Computed values

Calculations on Pb2CdSnTe4 (P4mm, tetragonal) (under biaxial strain of -1.6% in the (110) plane) with HSE06 yield a calculated E_g of 0.00 eV.

Calculations on PdMn7 (Fm-3m, cubic) with HSE06 yield a calculated E_g of 0.00 eV.

With N12, we obtain for lead dioxide (PbO2) (C2/m, monoclinic) a calculated E_g of 0.00 eV. Experimentally, PbO2 (β, P42/mnm) has an optical gap of 1.7 eV.

Calculations on B4PAsSb2 (I-42m, tetragonal) (under biaxial strain of +1.5% in the (001) plane) with LDA yield a calculated E_g of 0.59 eV.